We ran MACE-MPA-0 (machine-learned potential) on monoclinic Sb$_4$SeTe$_5$(010) surface in Cm (4.2 Å thin film) and found that its surface energy is 0.2 J/m2.
We ran DFT-r2SCAN on cubic YCu(110) surface in Pm$\bar{3}$m (7.3 Å thin film) (remark: doubtful: it includes the strain energy of another functional's geometry) and found that its surface energy is 1.2 J/m2.
We ran DFT (LDA) on the (100) surface of Pd2GeSi in Pmn21 (5.2 Å film) (remark: doubtful: it includes the strain energy of another functional's geometry) and found that its surface energy is 1.4 J/m2.
When tetragonal LaTi$_2$TaO$_8$(100) surface in I$\bar{4}$m2 (7.1 Å thin film) is calculated with DFT-PBE, the surface energy is 0.2 J/m2.
We ran DFT-r2SCAN on chalcopyrite-type LiPN$_2$(110) surface (9.7 Å thin film) (remark: doubtful: it includes the strain energy of another functional's geometry) and found that its surface energy is 2.1 J/m2.
We ran DFT-PBE on anatase-type ZrO$_2$(001) surface (13.5 Å thin film) and found that its surface energy is 1.1 J/m2. Experimentally, ZrO2 (amorphous) has a mean surface energy of 0.7 J/m² (surface enthalpy, derived from experimental data).
When rhombohedral YTaC$_2$(11$\bar{2}$0) surface in R$\bar{3}$m (6.5 Å thin film) is calculated with PET-OMat-S (machine-learned potential), the surface energy is 2.1 J/m2.
When orthorhombic ZrTa$_2$C$_3$(001) surface in Immm (14.5 Å thin film) is calculated with PET-OMat-S (machine-learned potential), the surface energy is 3.4 J/m2.
When the (001) surface of CaWO4 in I41/a (11.5 Å film) is calculated with DFT-PBEsol (remark: doubtful: it includes the strain energy of another functional's geometry), the surface energy is 0.6 J/m2.
When monoclinic MoRuNi(001) surface in C2/m (12.0 Å thin film) is calculated with DFT-r2SCAN, the surface energy is 3.1 J/m2.
When hexagonal CaIn$_2$(11$\bar{2}$0) surface in P6$_3$/mmc (9.7 Å thin film) is calculated with DFT-r2SCAN (remark: doubtful: it includes the strain energy of another functional's geometry), the surface energy is 0.9 J/m2.
When orthorhombic SnS(010) surface in Pnma (4.0 Å thin film) is calculated with DFT-PBEsol, the surface energy is 0.3 J/m2.